V2N (No. 162), interstitial oxygen (O_{i}) diffusion, highest-D direction, (001) in-plane; r²SCAN+rVV10 + harmonic transition-state theory on rescaled r²SCAN geometries and vibrations (remark: not checked against measurements; one saddle of the network is mostly a move of host atoms, with an assumed prefactor); common logarithm of the diffusion constant in m² s⁻¹ at 100 °C: -27.7; common logarithm of the diffusion constant in m² s⁻¹ at 400 °C: -18.4; common logarithm of the diffusion constant in m² s⁻¹ at 800 °C: -14.1; activation energy for diffusion from the Arrhenius slope at 400 °C: 1.54 eV; log₁₀[D₀/(m² s⁻¹)] at 400 °C: -6.9
the reaction Rh(EtCp)(cod)* + H* → Rh(cod)* + EtCpH* on Rh(211), EtCpH: 1-ethylcyclopentadiene, cod: 1,5-cyclooctadiene; harmonic transition-state theory on rev-vdW-DF2 (remark: this method missed its lab check on barriers; the saddle is only one stage's, and another may be higher; a lower path, on which other bonds change too, may exist; the barrier may be far too high, as the path may not begin at the reactant's lowest pose; DFT didn't follow the whole path); 300 °C reverse rate constant per site at unit coverages, log10(k/s⁻¹): -7.8
TaC (No. 225), isolated [100] nanowire with a diameter of 0.76 nm, made, Ta9C9 per period, 18 atoms in total; r²SCAN (remark: not checked against measurements); excess energy with respect to bulk at 0 K: 0.812 eV per atom; energy relative to bulk, normalised to the nominal surface area (T = 0 K): 2.21 J m-2
solid Fe(C13H12O) (C13H12O has SMILES [O-]C(CC[c-]1cccc1)=C1C=CC=C1), molecular crystal, sp. gr. P21/c, Z(primitive) = 4; rev-vdW-DF2; Fe-C bond length (avg.): 2.034 Å; closest intermolecular C···H contact: 2.60 Å; closest intermolecular O···H contact: 2.43 Å; intermolecular d_min(C···C): 3.36 Å; closest intermolecular Fe···C contact: 4.26 Å
clean (010)-oriented NiSi surface (Pnma convention, b shorter than a and c), O atom (bonded to H and C, and to Si of the surface) of intact adsorbed tBuOH, coverage = 0.89/nm2; r²SCAN on r²SCAN+rVV10 geometries (remark: the thin slab distorts; the surface is metastable, as it has a lower form); ground-state q_Bader(O): -1.33 e; atoms-in-molecules (AIM) charge on O with the core vacancy present and its charge counted: -0.86 e; Bader electron gain ΔN of the adsorbate in response to core ionization (overestimates the transferred charge): 0.45
bare anatase TiO2(101), ordered monolayer of the phosphonic acid C6H6F9O3P (R-PO(OH)2 → RPO3H* + H*, R = 1H,1H,2H,2H-perfluorohexyl, H* on a surface anion), 2.07 molecules per nm², 2 per cell; r²SCAN+rVV10 on rev-vdW-DF2 geometries (remark: not checked against measurements); reaction energy per molecule relative to the uncoated surface and gas-phase molecules (negative = favorable): -2.91 eV
*CH3OH → *CH3O + *H on CO*-precovered Ru(10-15), 8.9 CO* nm⁻², slab area 1.35 × 10⁻¹⁴ cm² per cell; r²SCAN+rVV10//rev-vdW-DF2 (remark: not checked against measurements; the layer rearranges into a higher form than its reference, and a lower one may exist; the search may have missed a lower arrangement of the layer); ΔE of reaction with adsorbates at infinite separation: -0.36 eV
Al(111) (clean), gain peak (mostly the antisymmetric C-H stretch of CH3 bonded to N; the higher in wavenumber of 2 such) in the infrared difference spectrum (after less before, reacting groups only, field normal to the surface, 20 cm-1 line width) of the step SiMe3* → SiMe2* + Me* (earlier: SiMe3(NMe2) dissociates at its bond to NMe2), computational cell 1.1 nm² in area; r²SCAN+rVV10 (remark: such values missed their lab check in r2SCAN+rVV10; the product may have lower forms); wave number (harmonic): 3091 cm⁻¹